## Ti2Hf5C7 (R3m)
DFT (PBEsol) results
arithmetic mean of the Voigt and Reuss shear moduli: 38.96 GPa
E_VRH: 108.2 GPa
elastic stiffness coefficient c11: 225.6 GPa
elastic stiffness coefficient c12: 165.6 GPa
elastic stiffness coefficient c13: 133.9 GPa

## Ta2TiMo9 (Immm)
EAM (force field) results
arithmetic mean of the Voigt and Reuss shear moduli: 106.2 GPa
E_VRH: 277.4 GPa
max. Γ phonon freq. (computed cell): 283.7 cm-1
TaMo3–TiMo3 mixing energy (Fm-3m endmembers as reference): -7.868 meV/atom
VRH Poisson's ratio: 0.307
v_L (polycrystal): 5.892 km/s

## K2Ag2ThS4 (C2/m), -0.8% uniaxial strain along [100]
B3PW91 results
calculated bandgap: 2.87 eV

## CaSb2S4 (R-3m)
SevenNet-l3i5+D3(BJ) (machine-learned potential) results
elastic stiffness coefficient c44: 31.46 GPa
VRH Poisson's ratio: 0.284